Formula & Space group & Theory & Result \\
\hline
Ag$_{2}$InGaTe$_{4}$ & I$\bar{4}$2m, #121 & r2SCAN+rVV10 shifted to the HSE06 gap & RI (long-wavelength limit) 3.12; electronic dielectric constant 9.74; n(589 nm) 3.19; zero-frequency electronic birefringence Δn(0) 0.041; refractive-index anisotropy at 589 nm 0.698; threshold energy for direct absorption of 1 per micrometer 0.68 eV \\
EuGaAl3 & I4mm & r2SCAN & electronic density of states at the Fermi level N(E$_{F}$) 0.31 per eV per atom \\
La$_{6}$MgIn & P4/mmm, #123 & r2SCAN & nearest-neighbour La–In distance 3.50 Å; shortest La–La distance 3.50 Å; nearest-neighbour La–Mg distance 3.53 Å \\
PbCrPuO6 & P-31c & HSE06 & theoretical bandgap energy 1.74 eV \\